DFT results

trigonal TcAgLiCl<sub>6</sub> (#163) by r2SCAN => E<sub>f</sub> -1.18 eV/atom